Computed values

formula & symmetry & case & method & remark & result \\
\hline
Ca2MnN2 & C2/m & - & AM05 & not the ground state & density of states N(E) averaged over approximately E$_{F}$ ± 0.4 eV 0.540 states/eV per atom; spin polarization P close to the Fermi level 33.26 %; maximum local spin moment 0.831 μ_B \\
Bi$_{2}$OS$_{2}$ & Ibam, #72 & shear strain of +3% between the [100] and [001] directions & PBEsol & - & strain-induced change in total energy 1.295 meV/atom; shear stress σ$_{s}$ 0.672 GPa \\